Task: estimate the PBEsol result for HfO$_6$Pb$_2$Ru (I4/m) ((110) plane strained biaxially by -2.4%) (remark: doubtful).
Answer: strain energy 20.85 meV per atom

Task: estimate the rVV10 result for YGe$_2$GaSe$_5$ (P3m1).
Answer: ρ$_{calc}$ 5.192 g/cm3, ⟨d$_{NN}$⟩ 2.757 Å, lattice constant a 4.020 Å, c-axis length 15.97 Å and ⟨d$_{NN}$⟩ (Y site, 6-fold coordination) 2.875 Å

Q: What does r2SCAN give for a 2D slab of KI?
A: The ionization energy is 6.04 eV.

Task: estimate the PBEsol result for YInN$_2$ (P4/mmm).
Answer: E$_f$ -0.83 eV atom⁻¹